ordered In0.5Ga0.5S, 2D slab | PBE0@PBE | calculated smallest direct gap 3.560 eV